Calculated properties

When H2O2 adsorbed on Si(100)-(2×1), with one NH2 and one H on each dimer, and every NH2 on the same side of the row (coverage 0.85 per nm², intact) is calculated with RPBE-D3//r²SCAN+rVV10 (remark: not checked against measurements; at best metastable, as a reacted form is lower in r2SCAN+rVV10), the adsorption energy (negative if bound) is -0.53 eV. When a surface O atom (bonded to Hf, and to Mo of the adsorbate; accepting an H bond from O; 0.1 Å above the adsorbate-free surface's top heavy atom) beside the adsorbed product of the step O-MoO2Cl* + H2O → O-MoO2(OH)* + HCl (earlier: MoO2Cl2 binds at O-H and loses Cl as HCl) on hydroxylated monoclinic HfO2(-111), with 2.3 terminal OH and 2.3 bridging OH per nm² (coverage 0.76 per nm²) is calculated with r²SCAN on r²SCAN+rVV10 geometries (remark: the product may have lower forms), the Bader atomic charge q(O) in the electronic ground state is -1.05 e and the Bader charge of O with the core hole (hole charge included) is -0.68 e. When an O atom (bonded to 1 Ga and 2 Zn; 3.75 Å from the defect) at interstitial H (charge +1; as a hydroxyl; nearest metals Zn at 2.4 Å, Ga at 2.6 Å, Ga at 2.6 Å, In at 3.1 Å and Zn at 3.2 Å) in low-density amorphous InGaZnO4 (5.53 g/cm³) is calculated with LAK on r²SCAN geometries (remark: such values missed their lab check; a learned potential made the glass), the oxygen-17 quadrupolar coupling C_Q is -3.60 MHz. We ran r²SCAN ΔSCF on r²SCAN+rVV10 geometries on an O atom (bonded to C and Hf; one of 4 alike) of gaseous tetraethoxohafnium (Hf(OEt)4) (isolated molecule) (remark: its lab check passed, but lacked some of these elements) and found that its vacuum-referenced O 1s core-level binding energy calibrated against one experimental peak is 536.56 eV, its O 1s binding energy shift relative to O bonded to 2 H in gas-phase H2O is -3.34 eV, its O 1s binding-energy shift excluding final-state relaxation, relative to O coordinated to 2 H in gaseous H2O is -0.88 eV and its final-state component ΔE_final of the O 1s shift from O bonded to 2 H in H2O gas is -2.46 eV.